At the r2SCAN+U+rVV10 level, CsUVBr6 (P312) shows a conduction-band effective mass parallel to the ab plane of 10 m_e and a conduction-band effective mass along c of 14 m_e.
At the r2SCAN level, TiFe6Si5 (Immm) shows a bulk elastic modulus of 269 GPa.
According to r2SCAN, Mg3Ni2Ag (P4/mmm) has a volume per atom of 15 Å³ per atom.
According to r2SCAN+rVV10, the 119Sn Mössbauer parameters of LaSn2S4 (Cmcm) has an isomer shift (IS) at the Sn site relative to CaSnO3 or SnO2 of 3.27 mm/s, a quadrupole splitting ΔEQ of Sn of 0.39 mm/s, an EFG tensor eigenvalue Vzz for Sn of -4.57 ×10²¹ V/m² and a ηQ(Sn) of 0.42.
At the r2SCAN level, Pd7SbAs2 (I4/mmm) shows an absolute value of eQV_zz/h at the arsenic nucleus of 12.4 MHz and an As NQR frequency ν_NQR (highest line) of 6.22 MHz.
At the r2SCAN+rVV10 level, GaPSe4 (C2/c) shows an E(VB) − E(VB−1) of 0.00 eV.
According to r2SCAN, ordered Ti5Ge1.5Si1.5 (P-62m) has a bulk elastic modulus of 143 GPa.
According to r2SCAN+rVV10, RbCdPuS3 (P2_1/m) has a NN Cd–S separation of 2.47 Å, a NN Pu–S separation of 2.74 Å and a NN Rb–S separation of 3.35 Å.
According to r2SCAN, ZrNbO4 (I4_1md) has a TC of 475 K, a magnetic transition temperature from mean-field theory (MFT) of 699 K, a Weiss temperature of 699 K and a spin-wave bandwidth of 632 meV.
At the r2SCAN level, MgAgAuAl (F-43m) shows a volume per atom of 17 Å³ per atom.
At the r2SCAN level, Ca4MgAu (F-43m) shows a bulk elastic modulus of 29 GPa.
According to r2SCAN, CaLaMg2Co (P4/mmm) has a ρλ figure of merit along the worst transport axis of 41.0 ×10⁻¹⁶ Ω m².
According to r2SCAN, Fe5Pt4Au (P4/mmm) has a stiffness coefficient c11 of 366 GPa, a stiffness coefficient c12 of 87.2 GPa, a stiffness coefficient c13 of 160 GPa, a stiffness coefficient c33 of 284 GPa, a stiffness coefficient c44 of 94.2 GPa and a stiffness coefficient c66 of 43.7 GPa.
At the r2SCAN level, Ba3Ga2Sn4 (C2/m) shows an imaginary part of the interband dielectric function at 3 eV of 14 and an imaginary part of the interband dielectric function at 5 eV of 7.3.
At the HSE06 level, 6H-perovskite Ba3CeRu2O9 shows a calculated energy gap of 1.6 eV.
According to r2SCAN, La4Pt2Au (I4_1/amd) has a number of electrons in occupied 5d states per Au atom of 9.5 and a gold 5d band centre (filled states only, Fermi level at zero) of -5.11 eV.
At the r2SCAN level, La3Mg3Ru2 (C2/m) shows a number of electrons in occupied 5d states per La atom of 2.5, a lanthanum 5d band centre (filled states only, Fermi level at zero) of -1.82 eV, a number of electrons in occupied 4f states per La atom of 0.2, a lanthanum 4f band centre (filled states only, Fermi level at zero) of -1.50 eV, a number of electrons in occupied 4d states per Ru atom of 7.6 and a ruthenium 4d band centre (filled states only, Fermi level at zero) of -2.04 eV.
According to r2SCAN, Rh4PtGa (Cmmm) has a reflectance at 450 nm of 66 %, a reflectance at 550 nm of 72 %, a reflectance at 633 nm of 74 % and a reflectance at 650 nm of 75 %.
According to r2SCAN, SrCuSF (P4/nmm) has a bulk elastic modulus of 74 GPa.
At the r2SCAN level, Li3CaVN3 (R-3) shows a calculated energy gap of 2.6 eV.
At the r2SCAN level, Zr4AgC3 (P6_3/mmc) shows a CIELAB lightness of 72, a CIELAB a* of 0.00, a CIELAB b* (+ yellow, − blue) of 2 and a C* (CIELAB color) of 2.
At the r2SCAN level, Sc3PdAl3Si2 (P-62m) shows a plasma energy of 3.09 eV, an rms band velocity at the Fermi level of 3.92 ×10⁵ m/s, a figure of merit ρ0λ of 21.6 ×10⁻¹⁶ Ω m², a minimum unscreened plasma frequency of 2.61 eV, a largest principal value of ωp of 3.31 eV and a resistivity × MFP along the best axis of 19.3 ×10⁻¹⁶ Ω m².
According to r2SCAN+rVV10, C24H22Br6N4O2Pt (P-1) has a volume per atom of 11 Å³ per atom.
At the r2SCAN+SOC level, C13H10N2O6S (P-1) shows a spin splitting of the valence band of 0.00 meV, an α (VB spin splitting) of 0.00 eV Å, a conduction-band spin splitting of 0.00 meV and a linear spin-splitting coefficient of the conduction band of 0.00 eV Å.